Calculated properties

formula & space group & case & theory & remark & result \\
\hline
orthorhombic ZrSnS$_3$Se & Pmn2$_1$ & freestanding sheet, 3L & r2SCAN+D3(BJ) & doubtful & E$_{vac}$ − E$_{VBM}$ 6.6 eV \\
monoclinic CaMg$_2$Cu$_2$(010) surface & C2/m & 8.1 Å slab & MS-B86bl & - & vacuum work function 3.3 eV \\
orthorhombic Ca$_6$IrAg$_5$(010) surface & Cmmm & 7.6 Å slab & PBEsol & doubtful & density of states within about 0.2 eV of the Fermi energy 0.547 states/eV per atom \\
ScCuOS & R-3m & - & HSE06 & - & theoretical width of the largest electronic gap close to E$_F$ 2.320 eV; theoretical ε(lowest unoccupied) − ε(highest occupied) 2.320 eV \\
tetragonal Cd$_4$HgSe$_5$(100) surface & I$\bar{4}$m2 & 8.6 Å slab & r2SCAN+D3(BJ) & - & theoretical band gap E$_g$ 1.5 eV \\
tetragonal SrRhCoSi$_2$(100) surface & I$\bar{4}$m2 & 6.0 Å slab & LDA (VWN) & doubtful & density of states within about 0.2 eV of the Fermi energy 0.617 states/eV per atom \\
tetragonal TaMoN & P4/nmm & point defect Li$_{Mo}$, 6.25% Li doping & r2SCAN & - & density of states within about 0.4 eV of the Fermi energy 0.291 states/eV per atom \\
monoclinic Sc$_8$Ir$_2$Cu$_3$AuIn$_2$ & Pm & - & HISS+SOC & doubtful: it includes the strain energy of another functional's geometry & energy of mixing ΔE$_{mix}$ (reference states: Sc$_4$IrCu$_2$In and Sc$_4$IrAu$_2$In, both in space group R$\bar{3}$m) -0.798 meV atom⁻¹ \\